Computed values

HSE12s run on Al1 In1 O2 Te1 in Cm, monoclinic finished: computed band gap = 0.00 eV
HSE06 run on Na3 P1 Se4 in Pmn2₁, orthorhombic finished: computed band gap = 2.97 eV
HSE06 run on Co1 Ge3 Lu1 in I4mm, tetragonal finished: computed band gap = 0.00 eV
DSH run on orthorhombic tridymite (SiO₂) in C222₁, orthorhombic, +1.6% (010) biaxial strain finished: computed band gap = 10.58 eV [expt.: unstrained SiO2 (quartz, P3121): band gap 9.0 eV (approximate)]